r2SCAN meta-GGA predicts that an O atom (bonded to 1 In and 3 Ga; 2.59 Å from the defect) at interstitial H (charge -1; as H on metal; nearest metals Ga at 1.5 Å, Ga at 1.9 Å, Ga at 2.8 Å, In at 3.0 Å and Ga at 3.1 Å) in a-InGaO (In:Ga = 1:2) (remark: such values missed their lab check; a learned potential made the glass; usually not the lowest form at this charge) has a NQCC C_Q for ¹⁷O of 1.87 MHz and a quadrupole asymmetry parameter η of 0.89.
ωB97M-V/SMD//B3LYP-D4 predicts that the second transition state in the aqueous cleavage of the Si-C bond of SiF3-C2H5 (a cluster model of a low-k film, as made or after a plasma) by acid hydrolysis with H3O⁺ (3 further explicit waters, etchant at 1 mol/L, associative path; at this point: Si-O forms, Si-C breaks and 3 H transfers) has a Si-C Wiberg bond order (bond to the leaving group) of 0.47, an IAO charge on the central Si atom of 1.98 e and a charge of the departing C atom in the intrinsic atomic orbital basis of -0.70 e.
optB88-vdW//rev-vdW-DF2 predicts that N2H4* dissociation to NH2NH* and H* on the PhEt-covered Mo(321) surface (1.2 PhEt/nm²) (1.67 nm² cell, PhEt: ethylbenzene) (remark: the same calculation in rev-vdW-DF2 missed its lab check on clean surfaces' barriers; any barrier to entering the layer is left out) has a TS energy vs. gas-phase reactant of -1.14 eV.
r2SCAN+rVV10//rev-vdW-DF2 gives the reaction Ni(CH2CHCH)* → Ni* + CH2CHCH* on Al/Ni-terminated NiAl(110) precovered with 6.4 Al(CH3) per nm² (0.94 nm² cell) (remark: this method puts whole depositions too far uphill; the layer rearranges into a higher form than its reference, and a lower one may exist; an adsorbed state may be short-lived) an energy change of the surface reaction, each species adsorbed on its own of -0.22 eV.
harmonic transition-state theory on rev-vdW-DF2 gives HCHO* dissociation to CH2* and O* on the PhEt-covered Ru(0001) surface (1.3 PhEt/nm²) (1.59 nm² cell, PhEt: ethylbenzene) (remark: this method missed its lab check on clean surfaces' barriers) a log10 of the rate constant of the forward reaction in s⁻¹ at 200 °C of 2.4, a log10 of the rate constant of the forward reaction in s⁻¹ at 300 °C of 4.3, a log10 of the rate constant of the forward reaction in s⁻¹ at 400 °C of 5.6 and a log10 of the backward rate constant in site⁻¹ s⁻¹ at 300 °C and unit coverages of -4.9.
r2SCAN meta-GGA gives 30° Shockley partial dislocation with an Au interstitial in elemental silicon (Si) (Fd-3m) (Burgers vector 1/6⟨112⟩, line along ⟨110⟩, glide plane (111), core structure: glide set, with its core atoms paired along the line, one defect per 15.4 Å of line) (remark: this method missed its lab check) a binding energy to the dislocation in charge state +1 (positive = attractive) of 1.47 eV, a binding energy to the dislocation in charge state 0 (positive = attractive) of 1.83 eV and a binding energy to the dislocation in charge state -1 (positive = attractive) of 1.92 eV.
RPBE on r2SCAN geometries gives Ga incorporated on the Ta sublattice (GaTa) in tantalum heminitride (Ta2N) (P-31m) (chemical potentials bounded by the elemental phases or spontaneous vacancy formation, competing compounds not considered) (remark: not checked against measurements) a solution energy of Ga under Ta-rich conditions, relative to bulk Ga of 2.33 eV and a solution energy of Ga under N-rich conditions, relative to bulk Ga of 1.16 eV.
RPBE-D3//r2SCAN+rVV10 gives BCl3 on bare (unpassivated) zincblende ZnS(110) (molecular adsorption, coverage 0.82 nm⁻²) (remark: the same calculation in r2SCAN+rVV10 missed its lab check) an adsorption energy (negative if bound) of -0.69 eV.
r2SCAN meta-GGA predicts that a pair made of a Zn vacancy and Sn incorporated on the In sublattice (VZn–SnIn) in indium gallium zinc oxide (InGaZnO4) (P2/m) (cation-ordered structure, In site coordinated by 6 O, average distance 2.19 Å, total magnetic moment 1 μB for q = 0 and 0 μB for q = -1) (remark: one charge is never the lowest (negative U)) has a mass-weighted structural difference ΔQ = (Σ m_i ΔR_i²)^½ between charge states 0 and -1 of 1.19 amu^½ Å and a peak atomic displacement for the 0/-1 charge-state pair of 0.09 angstrom.
r2SCAN meta-GGA gives one sulfur atom introduced into the amorphous Ti42Si8N50 structure (averaged over cells) (remark: not checked against measurements; the glass itself settled at a site, which makes this unsure; a most stable site has a host atom moved to another place, and a lower one may have been missed; a cell of the glass isn't fully settled; the settled glass's own saddles weren't calculated, which makes the barrier unsure; a site's energy may be too low, if the glass itself settled; a learned potential made the glass) a quantum zero-point correction to the diffusion activation energy of -0.01 eV.
ωB97M-V//ωB97X-D3(BJ) predicts that the gas-phase ligand exchange between Hf(N(CH3)2)4 and Si2H6 yielding HfH(N(CH3)2)3 and CH3N(CH3)SiH2SiH3 (remark: not checked against measurements) has a Δ_rH(298 K) of 50.7 kJ mol⁻¹, a reaction Gibbs energy Δ_rG at 100 °C and 1 bar of 44.3 kJ mol⁻¹, a reaction Gibbs energy Δ_rG at 200 °C and 1 bar of 41.8 kJ mol⁻¹, a reaction Gibbs energy Δ_rG at 300 °C and 1 bar of 39.3 kJ mol⁻¹ and a reaction Gibbs energy Δ_rG at 400 °C and 1 bar of 36.6 kJ mol⁻¹.
HSE06+D3(BJ) predicts that an O vacancy near the a-Al2O3/monolayer-WSe2 interface (a-Al2O3 side, 4.3 Å from interface 2, site with 3 Al nearest neighbors) (remark: one site in one model) has an integrated spin density in charge state +1 of 1 μ_B, a shortest Al–Al internuclear distance across the vacancy with defect charge q = +1 of 3.20 angstrom and a largest Hirshfeld-projected spin on any one atom, an Al atom, charge state +1 of 0.39 μ_B.
transition-state theory on ωB97M-V//r2SCAN+rVV10 gives the etch step *OH + *OH → *O + H2O(g) (H2O forming from OH and a neighbouring OH; once the site has reacted with 2 HF) on clean (-111)-oriented slab of monoclinic ZrO2 (simulation cell with a 1.33 nm² cross-section parallel to the surface) (remark: not checked against measurements; the initial surface may have a lower form; the products lie above the transition state) a log10 of the rate coefficient for barrier crossing in s⁻¹ at 25 °C of -13.7, a log10 of the rate coefficient for barrier crossing in s⁻¹ at 250 °C of -2.1 and a log10 of the rate coefficient for barrier crossing in s⁻¹ at 600 °C of 4.1.
GGA-PBEsol gives the band of the antisymmetric C-H stretch of CH3 bonded to Si (6 modes per cell) at the reacting site after the step N-H* + SiMe3(NMe2) → N-SiMe3* + HNMe2 on amorphous Si3N4 with surface NH2 (4.3 nm⁻²) and NH (4.3 nm⁻²) (cell covering 1.2 square nanometres) (remark: not checked against measurements; one small patch, and a learned potential made the glass; the product may have lower forms; rough, from few k-points) an absolute IR intensity A per cell (E ∥ surface, both directions summed) of 44 km/mol.
r2SCAN+rVV10 with PBEsol's Born charges and ε∞ gives Nd/Al co-doped CaTiO3 perovskite (1 Nd replacing Ca and 1 Al replacing Ti per 8 f.u.) (single stress-free SQS, space group P1, pseudocubic axes a ≤ b ≤ c, single-domain response at 0 K and constant strain) (remark: this method missed its lab check; the perovskite cell's tilts and polarity may come from its cation order; the cell is polar, so this may be a frozen ferroelectric's response; r2SCAN+rVV10 overestimates undoped CaTiO3's permittivity) an ε_r along b between E = −1 and +1 MV/cm of 124, a b-axis induced polarization at E = 1 MV/cm (stiffer bias polarity) of 10.89 μC cm⁻², an energy-storage density W at E = 1 MV/cm (E ∥ b, stiffer polarity) of 4.59 J/cm³, a field-induced polarization at 1 MV/cm along b in the softer sense of 10.90 μC cm⁻² and an ESD at 1 MV/cm along b (softer bias polarity) of 4.56 J/cm³.
r2SCAN with HSE06 band edges gives an interstitial K atom (K_i) in ordered Ga0.125Al0.875N (Cm) (ordered alloy, under the most favorable growth conditions for the defect, Δμ_K = -0.18 eV relative to the elemental phase) (remark: a lower state may be missing; not checked against measurements) a formation energy in the +1 charge state with the Fermi level at the valence band maximum of 5.71 eV and a formation energy (E_F = E_g/2) of 8.33 eV.
r2SCAN ΔSCF gives Be on Si's site next to N on C's site in 4H-SiC (P63mc) (4H polytype, charge -1, on the Si site with 4 C at 1.89 to 1.90 Å and the C site with 4 Si at 1.88 to 1.90 Å, atom: Si with 1 N at 1.82 Å and 3 C at 1.88 to 1.89 Å, 1.8 Å from the defect) (remark: such values missed their lab check; the frozen core may make Si's shifts 10 to 20% too large) a ΔE_B(Si 2p) relative to the same site in the perfect lattice of 0.21 eV, a Si 2p BE shift referenced to the mean over Si sites in the pristine host of 0.19 eV, an initial-state contribution to the Si 2p core-level shift relative to the same site in the perfect crystal of 0.14 eV and a final-state contribution to the Si 2p core-level shift relative to the same site in the perfect crystal of 0.07 eV.
PBEsol on HSE06 geometries predicts that Zn on Y's site in cubic Y2O3 (Ia-3) (charge 0, spin 1/2, on the Y site with 6 O at a mean 2.28 Å, about C1 symmetry, nucleus: Y with 6 O at 2.23 to 2.37 Å, 2.37 Å from the atom with the most spin) (remark: a lower, rearranged state exists) has a ∫(ρ↑ − ρ↓) dV over the atom's Voronoi cell of -0.005 electrons.
r2SCAN+rVV10 gives the ligand transfer F* + TiCl4 → Cl* + TiFCl3, which hands Cl to a top Ga atom (originally bonded to 3 F and 2 O) on fluorinated β-Ga2O3(010) with 11.6 F/nm² (simulation cell with a 1.37 nm² cross-section parallel to the surface) (remark: this method missed its lab check on barriers; a higher saddle may lie on the way; a lower path may exist; a more strongly bound state lies off this path; the saddle may be that of another motion; the surface is metastable, as it has a lower form) an overall barrier including desorption (largest rise from any state to a later one) of 1.33 eV.
r2SCAN on HSE06 geometries predicts that a pair made of S incorporated on the O sublattice and Al incorporated on the Hf sublattice (SO–AlHf) in baddeleyite-type hafnium dioxide (charge 0, spin 1/2, on the O site with 3 Hf at a mean 2.08 Å, about C1 symmetry, nucleus: Hf with 7 O at 2.08 to 2.24 Å and 1 S at 3.02 Å, 3.02 Å from the atom with the most spin) (remark: this charge is never the stable one; the isotropic part lacks core polarization) has an isotropic hyperfine coupling constant of ¹⁷⁷Hf of -11.8 MHz and an axial part (A∥ − A_iso)/2 of the ¹⁷⁷Hf hyperfine tensor of 0.33 MHz.
HSE06 (partly with r2SCAN force constants) + T-matrix and Boltzmann transport gives As incorporated on the O sublattice (AsO) in bixbyite indium sesquioxide (RTA at 300 K, 1×10²⁰ cm⁻³ defects in the +3 charge state, As displaced on relaxation into an interstitial–vacancy-like pair, without phonon–carrier scattering) (remark: the same calculation in r2SCAN missed its lab check on dopants that give free carriers; the defect's scattering is probably a little low) a phonon frequency at 50% cumulative lattice thermal conductivity of 1.2 THz and a cutoff phonon mean free path for 50% accumulation of κ_lat of 140 nm.
binary-encounter-Bethe (BEB) theory on G0W0 levels//ωB97X-D3(BJ) predicts that gaseous Mo(Me-amd) (name: (N,N'-dimethylacetamidinato)molybdenum) (remark: not checked against measurements) has a maximum total electron-impact ionization cross section of 23.7 Å² and an E(σ_max) for electron-impact ionization of 68 eV.
r2SCAN meta-GGA gives Ga diffusion via vacancies in iridium dioxide (IrO2) (P42/mnm) (substituting for Ir, as a complex with a vacant Ir site) (remark: not checked against measurements) an impurity–vacancy binding energy (positive if attractive) of 0.00 eV.
PBEsol on rescaled r2SCAN geometries predicts that migration of the He interstitial in ruthenium monosilicide (RuSi) (Pm-3m) (remark: not checked against measurements; the barrier differs much at the rougher settings that chose the path) has a 3D migration energy barrier E_m without zero-point correction of 0.49 eV and an energy barrier to diffusion in 3D with zero-point vibrational energy from r2SCAN of 0.43 eV.